| Compound | Space group | Case | Method | Remark | Specific surface energy [J m-2] |
|---|---|---|---|---|---|
| GaSiCN | P3m1 | (01-11) surface | DFT (r2SCAN) | may be polar | 3.0 |
| TaW$_3$B$_4$(10$\bar{1}$) surface | Pm | - | DFT (r2SCAN) | - | 3.1 |
| Ni$_7$Pd(331) surface | Fm$\bar{3}$m | - | DFT (r2SCAN) | - | 2.2 |
| Ta$_8$CuAu$_3$(010) surface | Pmmm | - | DFT (r2SCAN) | - | 2.3 |
| BaMgH$_3$Br(110) surface | Pnma | - | DFT (r2SCAN) | - | 0.4 |
| Sr4Ir2O9 | P321 | (0001) surface | DFT (r2SCAN) | - | 0.8 |
| Mn$_3$Co$_{20}$B$_6$(100) surface | Fm$\bar{3}$m | - | DFT (r2SCAN) | - | 2.6 |
| PtAlSn(111) surface | F$\bar{4}$3m | - | DFT-PBEsol | - | 1.1 |
| Rh$_2$Si$_3$Te$_3$(0001) surface | R$\bar{3}$ | - | r2SCAN+rVV10 | - | 1.0 |
| PtGaAl(0001) surface | R$\bar{3}$m | - | DFT (r2SCAN) | - | 0.9 |
| TiWMn$_2$Fe$_2$Si$_2$(103) surface | I$\bar{4}$2d | treated as non-magnetic | DFT (r2SCAN) | - | 3.3 |
| Mg$_5$CdS$_6$(10$\bar{1}$) surface | C2/m | - | DFT (r2SCAN) | - | 0.5 |
| HfZr2WC4 | P63/mmc | (10-10) surface | DFT (r2SCAN) | - | 2.5 |
| IrAsSe(10$\bar{1}$1) surface | R$\bar{3}$ | - | r2SCAN+rVV10 | may be polar | 1.9 |
| TaNi$_4$Be(001) surface | P4/nmm | treated as non-magnetic | DFT (r2SCAN) | - | 2.7 |
| RhPd$_4$Ga$_2$Ge(100) surface | Pbam | - | r2SCAN+rVV10 | - | 1.4 |
| Zr5O6S4 | I4/mmm | (103) surface | DFT (r2SCAN) | - | 1.1 |
| Ta$_3$O$_6$N(110) surface | Cm | - | DFT (r2SCAN) | - | 1.1 |
| Mn$_2$Ni$_3$Ga(116) surface | I4/mmm | - | DFT (r2SCAN) | - | 1.8 |
| MgZnO2 | P4/mmm | (110) surface | DFT (r2SCAN) | - | 0.9 |
| BeAl2O4 | Fd-3m | (100) surface | DFT (r2SCAN) | - | 1.7 |
| ZnSc$_2$Se$_4$(101) surface | Pnma | - | DFT (r2SCAN) | - | 0.5 |
| PbBe$_3$O$_4$(0001) surface | P$\bar{6}$2c | - | DFT (r2SCAN) | - | 0.5 |
| CsTh$_2$As$_2$P(0001) surface | P6$_3$mc | alternative slab cut | r2SCAN+rVV10 | may be polar | 1.0 |
| ZnTa$_3$S$_6$(021) surface | P2$_1$/m | - | DFT-PBEsol | - | 0.5 |
| CuAlSi$_2$N$_4$(103) surface | I$\bar{4}$ | - | r2SCAN+rVV10 | may be polar | 3.0 |
| Co$_2$NiSn$_3$(110) surface | Cmmm | - | DFT (r2SCAN) | - | 1.1 |
| Y$_{15}$Ga$_3$TeS$_{11}$(11$\bar{3}$) surface | P1 | - | DFT (r2SCAN) | - | 0.7 |
| LiGaSn | P63mc | (11-20) surface | DFT (r2SCAN) | - | 0.7 |
| NaBaB6Se | C2221 | (100) surface | DFT (r2SCAN) | may be polar | 0.7 |
| HfZr2Ni2 | Pnnm | (120) surface, no spin | DFT (r2SCAN) | - | 1.9 |
| VMn | Pm-3m | (100) surface | DFT (r2SCAN) | - | 2.2 |